Computed values

| Formula | System | Theory | Remark | C_Q(¹¹⁵In) [MHz] |
|---|---|---|---|---|
| low-density a-InGaZnO4 model with ρ = 5.53 g·cm⁻³ | In atom (bonded to 6 O at 2.10 to 2.61 Å), defect-free quenched configuration #5 | LAK on r2SCAN geometries | such values missed their lab check, which had only other elements; a learned potential made the glass; the sign means little, as η is near 1 | -143 |